Computed values

formula	symmetry	functional	remark	formation energy [eV per atom]
Y₄Te₃Se₂S₂	No. 5	r2SCAN+D3(BJ)-ATM	doubtful: it includes the strain energy of another functional's geometry	-1.94
AgInSn2	P4/mmm	RPA@r2SCAN	-	0.08
Sr₂GeO₄	No. 11	r²SCAN	-	-2.68
SrCuSn₂Si	No. 107	r²SCAN	-	-0.29
Ti₂TaGeSi₅	No. 5	OFR2	-	-0.46
Ta₄GaInC₂	No. 187	r²SCAN	-	-0.54
LaNiBi	No. 194	PET-OMat-S (machine-learned potential)	-	-0.61
Ca₂CdSbBi	No. 36	MS-B86bl	doubtful: it includes the strain energy of another functional's geometry	-0.74
CaHfN₂	No. 166	RPA@r2SCAN	-	-1.70
Pt3CdAg	P2/m	PBEsol	-	-0.13
CaRh2GeP	I4mm	BEEF-vdW	-	-0.86
Ti8Fe2ZnCd	I4/mmm	SevenNet-0 (machine-learned potential)	doubtful: it relaxed to a cell whose proportions differ from the given one's by over 8%	-0.19
Cu2GaAlSe3S	P1	r²SCAN	-	-0.71
TaWN₂	No. 36	BEEF-vdW	-	-0.54
NbTiGeSi₃	No. 5	r²SCAN	-	-0.48
In4Bi	P-3m1	PBEsol+D3	doubtful: it includes the strain energy of another functional's geometry	0.03